formula & case & method & remark & binding energy relative to the free atom (positive = bound) [eV] \\
\hline
single Co adatom on Si(111), with one CH3 on each top Si atom & adsorption only, no surface reaction & HSE06+D3(BJ)//r2SCAN+rVV10 & the same calculation in r2SCAN+rVV10 missed its lab check; an atom lies within the surface & 1.97 \\
Pt on graphene (one adsorbed atom) & adsorption only, no surface reaction & r2SCAN+rVV10 & this method missed its lab check & 1.74 \\
individual ruthenium atom adsorbed on TiN(111) with a full oxygen adlayer continuing the nitrogen sublattice & adsorption only, no surface reaction & DFT-PBEsol & the same calculation in r2SCAN+rVV10 missed its lab check; an idealized termination & 3.71 \\
isolated Rh adatom on W(110) with a 0.5 ML (2×1) overlayer of O occupying threefold hollow sites & surface reactions not excluded & r2SCAN+rVV10 & this method missed its lab check; it reacts with the surface, and a lower structure may well be missing & 5.13 \\